## Rh5 Ti4 Zr1 [P4/mmm]
r2SCAN meta-GGA results
Im ε_inter at ħω = 3 eV: 19
Im ε_inter at ħω = 5 eV: 13

## TiTe₂ (titanium(IV) telluride) [P6₃mc]
r2SCAN+rVV10 results
average Bader charge of Ti: 1.48 e
average Bader charge of Te: -0.74 e

## Ag1 I3 Te1 [P1]
r2SCAN+rVV10 results
shortest Te–I distance: 2.77 angstrom
shortest Ag–I distance: 2.79 angstrom

## Sc2 Si3 Zn6 [P6̄2m]
r2SCAN meta-GGA results
shortest Zn–Si distance: 2.35 angstrom
shortest Sc–Si distance: 2.97 angstrom

## Cl6 I1 Pu1 [C2/m]
r2SCAN+rVV10 results
hole effective mass along [010]: 1.1 mₑ

## PbFCl-type europium oxide chloride [P4/nmm]
r2SCAN meta-GGA results
average Bader volume per Eu atom: 15.7 Å³
average Bader volume per O atom: 12.2 Å³
average Bader volume per Cl atom: 25.5 Å³

## T′-La2PdO4 [I4/mmm]
HSE06+SOC results
effective DOS Nv (T = 300 K): 1.1e+21 cm^-3

## Ge1 Se6 Si2 [C2/c]
r2SCAN+rVV10 results
effective mass of electrons: 0.60 mₑ